Calculated properties

## tetragonal Ag2Li4BiSb (P4/mmm), 1 + 1 superlattice
PET-MAD-S 1.6 (machine-learned potential) results
remark: doubtful: the cells may differ in a second way, such as a distortion that only some of them made, so their differences needn't come from the stated change
formation energy: -0.41 eV per atom

## tetragonal FeCo2BSn (P4/mmm)
PET-OMat-S (machine-learned potential) results
formation energy: -0.08 eV per atom

## AlInGa2N2As2 (Pc), 2 + 2 superlattice
MACE-MPA-0 (machine-learned potential) results
formation energy: -0.30 eV per atom

## orthorhombic NbWMo (Fmm2)
r2SCAN+rVV10 results
remark: doubtful: it includes the strain energy of another functional's geometry
formation energy: -0.03 eV per atom